| crystal | theory | remark | log10 of the desorption rate constant in s⁻¹ (200 °C) | log10 of the desorption rate constant in s⁻¹ (300 °C) | log10 of the desorption rate constant in s⁻¹ (400 °C) |
|---|---|---|---|---|---|
| AlCl3 adsorbed on Mo(111) | detailed balance with unit sticking on r2SCAN+rVV10//rev-vdW-DF2 | the same calculation in rev-vdW-DF2 missed its lab check on binding energies | -28.8 | -20.9 | -15.4 |
| (CH3)3CNH2* on tetragonal MoSi2(110) (Mo/Si termination) | detailed balance with unit sticking on rev-vdW-DF2 | this method missed its lab check on binding energies | 3.5 | 5.8 | 7.5 |
| CF4 adsorbed on Ru(0001) | detailed balance with unit sticking on rev-vdW-DF2 | this method missed its lab check on binding energies | 13.5 | 13.6 | 13.6 |
| Rh(CH2CHCH2)(CO)2/Rh(111) | detailed balance with unit sticking on RPBE//rev-vdW-DF2 | the same calculation in rev-vdW-DF2 missed its lab check on binding energies | 1.7 | 4.6 | 6.6 |